Simulation summary

Y in place of Hf at the head-to-tail 90° domain wall on (011) in polar orthorhombic (Pca21) HfO2 (a twin that exchanges b and c, by the operation (a,c,b), charge -1, defect at (0, 0, 0) of the non-polar parent's cell, one defect per 74 Å² of wall) was studied in PBEsol on r²SCAN+rVV10 geometries (remark: not checked against measurements; the periodic cell distorts the wall's potential step; uncorrected for its images' field, which can attract the wall), where its binding energy to the wall (positive if they attract) equals 0.028 eV and its size of its energy difference between the two domains equals 0.001 eV.
Within r²SCAN+rVV10, 180° domain wall on (100) in ferroelectric orthorhombic Pca2_1 HfO2 with Ti substituted for Hf at the wall (with the tetragonal pattern reversed and the polar layers in register, charge 0, defect at (0, 0, 0) of the non-polar parent's cell, one defect per 51 Å² of wall) (remark: not checked against measurements) is found to have a binding energy to the wall (positive if they attract) of 0.126 eV and a size of its energy difference between the two domains of 0.000 eV.
Within r²SCAN on r²SCAN+rVV10 geometries, 180° domain wall on (010) in ferroelectric orthorhombic Pca2_1 Hf0.5Zr0.5O2 with Y substituted for Hf at the wall (with the tetragonal pattern kept and the polar layers in register, cations ordered in planes that alternate along c, at +1% biaxial strain across the polar axis, charge -1, defect at (0, 0, 0) of the non-polar parent's cell, one defect per 53 Å² of wall) (remark: not checked against measurements; uncorrected for its images' field, which can attract the wall) is found to have a binding energy to the wall (positive if they attract) of 0.002 eV and a size of its energy difference between the two domains of 0.001 eV.
substitutional Ta on the Ti site at the 180° domain wall lying in the (100) plane of tetragonal BaTiO3 (a and b fixed to the SrTiO3 lattice, q = +1, defect site (0.5, 0.5, 0.5) in the paraelectric reference cell, 65 Å² of wall per defect) was studied in r²SCAN on r²SCAN+rVV10 geometries (remark: not checked against measurements; uncorrected for its images' field, which can attract the wall), where its binding energy to the wall (positive if they attract) equals 0.006 eV and its size of its energy difference between the two domains equals 0.000 eV.